DFT results

Q: What does hybrid DFT (HSE06) give for Ce2GeN5Zr in No. 36?
A: The highest Ce on-site moment magnitude within atom-centered spheres is 0.85 μ_B.

Task: estimate the hybrid DFT (HSE06) result for BiO6SbV in No. 15.
Answer: highest V on-site moment magnitude within atom-centered spheres 0.80 μ_B